DFT results

When Ta substituting for Sc in ScTe (space group P63/mmc) (1 in 16) is calculated with r²SCAN, the a-axis lattice constant is 4.099 Å, the length of lattice vector c is 13.83 Å, the average distance from the dopant site to its 6 nearest neighbors is 2.943 Å and the per-atom volume change ΔV/V_0 is -0.969 %.